{"formula": "atomic carbon on the Si-terminated (011) face of RhSi with the MnP structure (lattice axes b < a < c)", "case": "periodic surface cell of 1.58 square nanometres", "xc": "RPBE//rev-vdW-DF2", "remark": "not checked against measurements; the surface itself rearranges", "E_form per adsorbate (mean, 10.1 nm⁻², reference states CH4(g), H2(g)) [eV]": 3.27}
{"formula": "N(CH3)2-covered Mo(110)", "case": "periodic surface cell of 1.12 square nanometres", "xc": "RPBE//rev-vdW-DF2", "average formation energy per adsorbate at a coverage of 0.9 nm⁻², relative to gas-phase CH4, NH3 and H2 [eV]": 1.81, "average formation energy per adsorbate at a coverage of 1.8 nm⁻², relative to gas-phase CH4, NH3 and H2 [eV]": 1.83, "average formation energy per adsorbate at a coverage of 2.7 nm⁻², relative to gas-phase CH4, NH3 and H2 [eV]": 1.89, "average formation energy per adsorbate at a coverage of 3.6 nm⁻², relative to gas-phase CH4, NH3 and H2 [eV]": 1.91, "average formation energy per adsorbate at a coverage of 4.5 nm⁻², relative to gas-phase CH4, NH3 and H2 [eV]": 2.23, "average formation energy per adsorbate at a coverage of 5.3 nm⁻², relative to gas-phase CH4, NH3 and H2 [eV]": 2.46}
{"formula": "OH-covered Rh(111)", "case": "periodic surface cell of 1.01 square nanometres", "xc": "rev-vdW-DF2", "E_form per adsorbate (mean, 1.0 nm⁻², reference states H2O(g), H2(g)) [eV]": -0.02, "E_form per adsorbate (mean, 4.0 nm⁻², reference states H2O(g), H2(g)) [eV]": -0.07, "E_form per adsorbate (mean, 7.9 nm⁻², reference states H2O(g), H2(g)) [eV]": -0.09, "E_form per adsorbate (mean, 11.9 nm⁻², reference states H2O(g), H2(g)) [eV]": 0.03, "E_form per adsorbate (mean, 13.9 nm⁻², reference states H2O(g), H2(g)) [eV]": 0.13, "E_form per adsorbate (mean, 15.9 nm⁻², reference states H2O(g), H2(g)) [eV]": 0.18}
{"formula": "adlayer of PtCp on Pt(111)", "case": "periodic surface cell of 1.29 square nanometres", "xc": "optB88-vdW//rev-vdW-DF2", "remark": "not checked against measurements", "mean energy of formation per adsorbate from Pt(s), CH4(g) and H2(g) at 0.8 per nm² [eV]": 5.03, "mean energy of formation per adsorbate from Pt(s), CH4(g) and H2(g) at 3.1 per nm² [eV]": 5.03, "mean energy of formation per adsorbate from Pt(s), CH4(g) and H2(g) at 5.4 per nm² [eV]": 5.97}
{"formula": "an adlayer of atomic H on Si-terminated NiSi2(111)", "case": "1.15 nm² cell", "xc": "RPBE//rev-vdW-DF2", "remark": "not checked against measurements", "average formation energy per adsorbate at a coverage of 0.9 nm⁻², relative to gas-phase H2 [eV]": -0.22, "average formation energy per adsorbate at a coverage of 2.6 nm⁻², relative to gas-phase H2 [eV]": -0.20, "average formation energy per adsorbate at a coverage of 5.2 nm⁻², relative to gas-phase H2 [eV]": -0.18, "average formation energy per adsorbate at a coverage of 7.8 nm⁻², relative to gas-phase H2 [eV]": -0.17, "average formation energy per adsorbate at a coverage of 10.4 nm⁻², relative to gas-phase H2 [eV]": -0.08, "average formation energy per adsorbate at a coverage of 13.0 nm⁻², relative to gas-phase H2 [eV]": -0.01}
{"formula": "an adlayer of OH on Si-terminated HfSi(210) (axes b < c < a)", "case": "1.07 nm² cell", "xc": "RPBE//rev-vdW-DF2", "remark": "not checked against measurements; the surface itself rearranges; at best metastable in rev-vdW-DF2", "E_form per adsorbate (mean, 13.1 nm⁻², reference states H2O(g), H2(g)) [eV]": -0.43, "E_form per adsorbate (mean, 15.0 nm⁻², reference states H2O(g), H2(g)) [eV]": -0.39}
{"formula": "NH2 adsorbate layer on the mixed Si–Ti termination of C54 TiSi2(131) (axis convention a < b < c)", "case": "periodic surface cell of 1.11 square nanometres", "xc": "RPBE//rev-vdW-DF2", "remark": "not checked against measurements; lies above a mixture of thinner and denser layers in rev-vdW-DF2", "E_form per adsorbate (mean, 12.7 nm⁻², reference states NH3(g), H2(g)) [eV]": 0.22}
{"formula": "(110) facet of CoAl, Al/Co-terminated, with adsorbed CH", "case": "periodic surface cell of 0.91 square nanometres", "xc": "RPBE//rev-vdW-DF2", "remark": "not checked against measurements", "E_form per adsorbate (mean, 1.1 nm⁻², reference states CH4(g), H2(g)) [eV]": 1.24, "E_form per adsorbate (mean, 4.4 nm⁻², reference states CH4(g), H2(g)) [eV]": 1.24, "E_form per adsorbate (mean, 9.9 nm⁻², reference states CH4(g), H2(g)) [eV]": 1.80}
{"formula": "an adlayer of (CH3)3CN on W(110)", "case": "1.78 nm² cell", "xc": "r2SCAN+rVV10//rev-vdW-DF2", "remark": "not checked against measurements", "average formation energy per adsorbate at a coverage of 3.9 nm⁻², relative to gas-phase CH4, NH3 and H2 [eV]": 1.33}
{"formula": "surface-bound NH on the Si-terminated (112) plane of tetragonal-phase MoSi2", "case": "periodic surface cell of 1.24 square nanometres", "xc": "rev-vdW-DF2", "remark": "not checked against measurements; the surface itself rearranges", "E_form per adsorbate (mean, 7.3 nm⁻², reference states NH3(g), H2(g)) [eV]": -0.53, "E_form per adsorbate (mean, 9.7 nm⁻², reference states NH3(g), H2(g)) [eV]": -0.46, "E_form per adsorbate (mean, 12.1 nm⁻², reference states NH3(g), H2(g)) [eV]": -0.39, "E_form per adsorbate (mean, 16.9 nm⁻², reference states NH3(g), H2(g)) [eV]": -0.07}
{"formula": "atomic N overlayer on the Si-terminated (112) plane of WSi2 with tetragonal crystal structure", "case": "periodic surface cell of 1.24 square nanometres", "xc": "optB88-vdW//rev-vdW-DF2", "remark": "not checked against measurements; the surface itself rearranges", "average formation energy per adsorbate at a coverage of 4.8 nm⁻², relative to gas-phase N2 [eV]": -0.99, "average formation energy per adsorbate at a coverage of 7.2 nm⁻², relative to gas-phase N2 [eV]": -0.96, "average formation energy per adsorbate at a coverage of 9.6 nm⁻², relative to gas-phase N2 [eV]": -0.87}
{"formula": "surface-bound CH3O layer on (010)-oriented ScSi with scandium–silicon termination (unit cell with c < a < b)", "case": "periodic surface cell of 1.16 square nanometres", "xc": "r2SCAN+rVV10//rev-vdW-DF2", "remark": "not checked against measurements; the surface itself rearranges; the program warned about an electronic state; may be far too high, as forms that rebuild the surface were set aside", "average formation energy per adsorbate at a coverage of 10.3 nm⁻², relative to gas-phase CH4, H2O and H2 [eV]": -0.26, "average formation energy per adsorbate at a coverage of 12.0 nm⁻², relative to gas-phase CH4, H2O and H2 [eV]": 0.06}
{"formula": "BH-covered Ni(111)", "case": "periodic surface cell of 0.85 square nanometres", "xc": "RPBE//rev-vdW-DF2", "remark": "not checked against measurements; the surface itself rearranges; at best metastable in rev-vdW-DF2", "E_form per adsorbate (mean, 23.6 nm⁻², reference states BH3(g), H2(g)) [eV]": -0.75}
{"formula": "(100) facet of HfN, Hf/N-terminated, with adsorbed CH3O", "case": "periodic surface cell of 1.03 square nanometres", "xc": "r2SCAN+rVV10//rev-vdW-DF2", "remark": "not checked against measurements; the surface itself rearranges; the program warned about an electronic state", "average formation energy per adsorbate at a coverage of 11.7 nm⁻², relative to gas-phase CH4, H2O and H2 [eV]": -0.40}
{"formula": "an adlayer of CH3O on Mo/N-terminated β-Mo2N(001)", "case": "1.08 nm² cell", "xc": "RPBE//rev-vdW-DF2", "remark": "not checked against measurements", "average formation energy per adsorbate at a coverage of 9.3 nm⁻², relative to gas-phase CH4, H2O and H2 [eV]": 1.02, "average formation energy per adsorbate at a coverage of 11.1 nm⁻², relative to gas-phase CH4, H2O and H2 [eV]": 1.43}
{"formula": "CH3O-covered Ru(10-15)", "case": "periodic surface cell of 1.35 square nanometres", "xc": "r2SCAN+rVV10//rev-vdW-DF2", "average formation energy per adsorbate at a coverage of 0.7 nm⁻², relative to gas-phase CH4, H2O and H2 [eV]": -0.05, "average formation energy per adsorbate at a coverage of 3.0 nm⁻², relative to gas-phase CH4, H2O and H2 [eV]": -0.04, "average formation energy per adsorbate at a coverage of 4.4 nm⁻², relative to gas-phase CH4, H2O and H2 [eV]": 0.11, "average formation energy per adsorbate at a coverage of 5.9 nm⁻², relative to gas-phase CH4, H2O and H2 [eV]": 0.19, "average formation energy per adsorbate at a coverage of 6.6 nm⁻², relative to gas-phase CH4, H2O and H2 [eV]": 0.26, "average formation energy per adsorbate at a coverage of 8.9 nm⁻², relative to gas-phase CH4, H2O and H2 [eV]": 0.44}
{"formula": "N/PtSi(011), Si-terminated, axes b < a < c", "case": "periodic surface cell of 1.58 square nanometres", "xc": "optB88-vdW//rev-vdW-DF2", "remark": "not checked against measurements; the surface itself rearranges; may be far too high, as forms that rebuild the surface were set aside", "average formation energy per adsorbate at a coverage of 0.6 nm⁻², relative to gas-phase N2 [eV]": 0.61}
{"formula": "(100) facet of TiN, N/Ti-terminated, with adsorbed OH", "case": "periodic surface cell of 1.07 square nanometres", "xc": "r2SCAN+rVV10//rev-vdW-DF2", "remark": "not checked against measurements", "E_form per adsorbate (mean, 12.1 nm⁻², reference states H2O(g), H2(g)) [eV]": -1.05}
{"formula": "an adlayer of SiCl on Ni/Si-terminated NiSi(010) (axes b < a < c)", "case": "1.16 nm² cell", "xc": "rev-vdW-DF2", "remark": "not checked against measurements; the surface itself rearranges", "average formation energy per adsorbate at a coverage of 10.4 nm⁻², relative to gas-phase SiH4, HCl and H2 [eV]": -1.33}
{"formula": "NH2 adlayer on Al-terminated Al3Ta(110)", "case": "periodic surface cell of 1.4 square nanometres", "xc": "rev-vdW-DF2", "remark": "not checked against measurements; the surface itself rearranges", "E_form per adsorbate (mean, 8.6 nm⁻², reference states NH3(g), H2(g)) [eV]": -0.84, "E_form per adsorbate (mean, 11.5 nm⁻², reference states NH3(g), H2(g)) [eV]": -0.74, "E_form per adsorbate (mean, 12.9 nm⁻², reference states NH3(g), H2(g)) [eV]": -0.67}
{"formula": "CH3CH(CH2)CH3 adsorbed on Al-terminated γ-TiAl(110)", "case": "periodic surface cell of 1.37 square nanometres", "xc": "RPBE//rev-vdW-DF2", "remark": "not checked against measurements; the surface itself rearranges", "E_form per adsorbate (mean, 1.5 nm⁻², reference states CH4(g), H2(g)) [eV]": 3.55, "E_form per adsorbate (mean, 2.2 nm⁻², reference states CH4(g), H2(g)) [eV]": 3.48, "E_form per adsorbate (mean, 2.9 nm⁻², reference states CH4(g), H2(g)) [eV]": 3.53, "E_form per adsorbate (mean, 3.7 nm⁻², reference states CH4(g), H2(g)) [eV]": 3.56, "E_form per adsorbate (mean, 4.4 nm⁻², reference states CH4(g), H2(g)) [eV]": 3.75, "E_form per adsorbate (mean, 5.1 nm⁻², reference states CH4(g), H2(g)) [eV]": 4.03}
{"formula": "adlayer of Me-amd on Al-terminated RuAl(100)", "case": "1.07 nm² cell, Me-amd: N,N'-dimethylacetamidinate", "xc": "optB88-vdW//rev-vdW-DF2", "remark": "not checked against measurements; a forced packing, past saturation", "average formation energy per adsorbate at a coverage of 4.7 nm⁻², relative to gas-phase CH4, NH3 and H2 [eV]": 3.14, "average formation energy per adsorbate at a coverage of 5.6 nm⁻², relative to gas-phase CH4, NH3 and H2 [eV]": 4.43}
{"formula": "an adlayer of CH3O on Si-terminated CoSi2(111)", "case": "1.12 nm² cell", "xc": "RPBE//rev-vdW-DF2", "remark": "not checked against measurements; the surface itself rearranges; may be far too high, as forms that rebuild the surface were set aside", "average formation energy per adsorbate at a coverage of 11.7 nm⁻², relative to gas-phase CH4, H2O and H2 [eV]": 1.66, "average formation energy per adsorbate at a coverage of 12.6 nm⁻², relative to gas-phase CH4, H2O and H2 [eV]": 1.96}
{"formula": "adlayer of iPr-amd on Cu(111)", "case": "1.41 nm² cell, iPr-amd: N,N'-diisopropylacetamidinate", "xc": "optB88-vdW//rev-vdW-DF2", "remark": "not checked against measurements; the surface itself rearranges; at best metastable in rev-vdW-DF2; a forced packing, past saturation", "average formation energy per adsorbate at a coverage of 2.8 nm⁻², relative to gas-phase CH4, NH3 and H2 [eV]": 8.09}